First-principles data

crystal & functional & remark & W$_{sep}$ [J m-2] \\
\hline
Σ = 13 (320)[001] symmetrical tilt boundary in CsCl-type RhAl & r2SCAN meta-GGA & not checked against measurements & 2.80 \\
(20$\bar{2}$3) twin boundary in WC-type MoP & GGA-PBEsol & not checked against measurements & 4.01 \\